First-principles data

formula & case & method & remark & distance from the emptied site to the nearest Al (after relaxation) [Å] \\
\hline
short-circuited Al(111)/wurtzite AlN(0001)/Al(111) capacitor & 8 cation planes thick, fcc Al strained to fit the film, abrupt single-domain model, polarized from bottom to top, with one N vacancy in the layer of cation plane 5 from the bottom, one per 58 Å², neutral cell & r²SCAN+rVV10 & not checked against measurements; an electrode reconstructed & 1.93 \\